monoclinic C$_{10}$H$_{8}$BrN$_{3}$O$_{2}$ (space group P2$_{1}$/m) / HSE06+D3(BJ) (remark: doubtful: the k-points may have missed a band edge, or a crossing of bands) / harmonic average of the effective mass of holes over crystal directions: 4.369 m0